Compound & Space group & Case & Method & Remark & Result \\
\hline
Ag$_{2}$InCl$_{5}$ & Cmcm, orthorhombic & - & r2SCAN & - & reciprocal of the direction-averaged inverse hole effective mass 1.348 m_e \\
In$_{2}$Se$_{5}$ & Cc, monoclinic & ε = -3% along [100], all other strain components zero & rev-vdW-DF2 & - & reciprocal of the direction-averaged inverse hole effective mass 0.934 m_e; energy relative to the unstrained structure 4.381 meV atom⁻¹; stress along the uniaxial loading direction (positive for tension) -1.710 GPa \\
ordered Ge$_{1.5}$Si$_{1.5}$N$_{4}$ & R3, rhombohedral & uniaxial [0001] strain of -3% & r2SCAN & - & reciprocal of the direction-averaged inverse hole effective mass 1.283 m_e; energy relative to the unstrained structure 13.81 meV atom⁻¹; stress along the uniaxial loading direction (positive for tension) -14.22 GPa \\
TlSbF6 & R-3 & - & r2SCAN & - & reciprocal of the direction-averaged inverse hole effective mass 3.633 m_e; Hill shear modulus 9.78 GPa; Hill Young's modulus E$_{H}$ 25.52 GPa; elastic tensor component C$_{11}$ 43.85 GPa; elastic tensor component C$_{12}$ 15.14 GPa \\
ordered Mg$_{0.2}$Cd$_{0.8}$S$_{0.2}$Se$_{0.8}$ & R3m, rhombohedral & - & vdW-DF-C09 & - & reciprocal of the direction-averaged inverse hole effective mass 0.265 m_e \\
C$_{2}$Cl$_{3}$N & Cmc2$_{1}$, orthorhombic & under 3 GPa & rVV10 & - & reciprocal of the direction-averaged inverse hole effective mass 1.662 m_e \\
CuAgSbO$_{3}$ & Pc, monoclinic & under 5 GPa & HSE06 & doubtful & reciprocal of the direction-averaged inverse hole effective mass 2.854 m_e \\
Mg$_{4}$PbSiO$_{8}$ & P3m1, trigonal & - & rMS-RPBEl & - & reciprocal of the direction-averaged inverse hole effective mass 3.484 m_e \\
SrCu2GeO4 & P3221 & - & MS0 & - & reciprocal of the direction-averaged inverse hole effective mass 1.097 m_e \\
C$_{4}$H$_{5}$NO$_{3}$ & P2$_{1}$2$_{1}$2$_{1}$, orthorhombic & under 3 GPa & rVV10 & doubtful & reciprocal of the direction-averaged inverse hole effective mass 8.408 m_e \\
Pb$_{3}$MgS$_{4}$ & Cmmm, orthorhombic & - & LMBJ & - & reciprocal of the direction-averaged inverse hole effective mass 0.164 m_e \\
BaPb$_{2}$Te$_{3}$ & P$\bar{3}$m1, trigonal & +1% isotropic strain within the (0001) plane & LDA & - & reciprocal of the direction-averaged inverse hole effective mass 0.325 m_e; median ħω of optical transitions 2.690 eV \\
C$_{10}$H$_{6}$Se$_{2}$ & P$\bar{1}$, triclinic & - & r2SCAN+D3(BJ) & - & reciprocal of the direction-averaged inverse hole effective mass 2.099 m_e \\
MgLi$_{2}$SiSe$_{4}$ & I$\bar{4}$2m, tetragonal & - & PBEsol & - & reciprocal of the direction-averaged inverse hole effective mass 1.188 m_e; Hill shear modulus 14.05 GPa; Hill Young's modulus E$_{H}$ 37.51 GPa; elastic tensor component C$_{11}$ 54.67 GPa; elastic tensor component C$_{12}$ 37.42 GPa \\
Hf1 S6 Sn1 Ti1 & R-3 & R-3 ordered phase, 100% dissimilar pairs & rev-vdW-DF2 & doubtful: the gap is so narrow that the bands may be inverted & reciprocal of the direction-averaged inverse hole effective mass 0.671 m_e \\
Ag$_{2}$Bi$_{2}$ZrO$_{4}$Se$_{2}$ & I4/mmm, tetragonal & -1.5% isotropic strain within the (001) plane & PBEsol & - & reciprocal of the direction-averaged inverse hole effective mass 0.492 m_e; median ħω of optical transitions 3.883 eV; energy relative to the unstrained structure 6.612 meV atom⁻¹; mean in-plane stress (negative in compression) -4.251 GPa \\
h-BN & - & uniaxial [1$\bar{1}$00] strain of -1.2% & rev-vdW-DF2 & doubtful & reciprocal of the direction-averaged inverse hole effective mass 0.969 m_e \\
Ag2BiGaS4 & I-42m & - & MVS & - & reciprocal of the direction-averaged inverse hole effective mass 0.637 m_e \\
K3In2Br5 & I4/mmm & -3.6% biaxial strain in the (100) plane & PBEsol & - & reciprocal of the direction-averaged inverse hole effective mass 0.386 m_e; energy relative to the unstrained structure 9.198 meV atom⁻¹; mean in-plane stress (negative in compression) -1.216 GPa \\
InAlP2 & P3m1 & - & SCAN & - & reciprocal of the direction-averaged inverse hole effective mass 0.331 m_e \\
Zn4SSe3 & Amm2 & - & r2SCAN & - & reciprocal of the direction-averaged inverse hole effective mass 0.306 m_e \\
CsBiSSe & R3m & +1.6% biaxial strain in the (0001) plane & PBEsol & - & reciprocal of the direction-averaged inverse hole effective mass 0.781 m_e; energy relative to the unstrained structure 3.086 meV atom⁻¹; mean in-plane stress (negative in compression) 0.968 GPa \\
ordered MgSe$_{0.8}$Te$_{0.2}$ & I4/m, tetragonal & - & r2SCAN & - & reciprocal of the direction-averaged inverse hole effective mass 0.402 m_e \\
Cd$_{2}$ZnSSe$_{2}$ & Cmc2$_{1}$, orthorhombic & uniaxial [100] strain of -2.4% & r2SCAN & - & reciprocal of the direction-averaged inverse hole effective mass 0.324 m_e; energy relative to the unstrained structure 2.850 meV atom⁻¹; stress along the uniaxial loading direction (positive for tension) -1.414 GPa \\